* ZnAs(010) slab (space group Pbca), outermost layer Zn, subsurface As, from the bulk band edges: HSE06 valence band maximum below the vacuum level 4.87 eV
* Ba6SrZr(BO3)6 (space group R-3), Al on Zr's site: r2SCAN with HSE06 band edges (remark: further charges may be stable) number of unpaired spins in charge state 0 1, number of unpaired spins in charge state -1 0.00